Computed values

* IrO2/o-Hf0.5Zr0.5O2/IrO2 stack in short circuit ((001)-oriented Pca2_1 film, O-terminated (100) electrodes), 8 cation planes thick, ordered alloy, rutile IrO2 strained to fit the film, abrupt single-domain model, polarization counted from cubic fluorite, with 1/2 O removed for each outermost cation at its top interface, polarized toward the top interface: RPBE on r²SCAN+rVV10 geometries (remark: not checked against measurements; an electrode reconstructed; the film became distorted at an interface) internal electric field along the film normal (positive along the polarization) -9.7 MV/cm
* a shorted capacitor of polar (Pca21) Hf0.5Zr0.5O2 (001) between Mo(110) electrodes, 8 cation planes thick, ordered alloy, bcc Mo strained to fit the film, abrupt single-domain model, polarization counted from cubic fluorite, with Ti in place of the metal of the electrode's first plane at its top interface, polarized away from the top interface: TASK on r²SCAN+rVV10 geometries (remark: not checked against measurements) internal electric field along the film normal (positive along the polarization) 3.7 MV/cm
* short-circuited W(110)/HfO2(001)/W(110) capacitor with a polar Pca2_1 film, 8 cation planes thick, bcc W strained to fit the film, abrupt single-domain model, polarization counted from cubic fluorite, with 1 O removed for each outermost cation at its top interface, polarized away from the top interface: PBEsol on r²SCAN+rVV10 geometries (remark: not checked against measurements) internal electric field along the film normal (positive along the polarization) 3.5 MV/cm
* TaN/o-Hf0.5Zr0.5O2/TaN stack in short circuit ((001)-oriented Pca2_1 film, Ta-terminated (111) electrodes), 8 cation planes thick, ordered alloy, rock-salt TaN strained to fit the film, abrupt single-domain model, polarization counted from cubic fluorite, with 1/2 H added for each outermost cation at its top interface, polarized away from the top interface: LDA on r²SCAN+rVV10 geometries (remark: not checked against measurements) internal electric field along the film normal (positive along the polarization) 4.7 MV/cm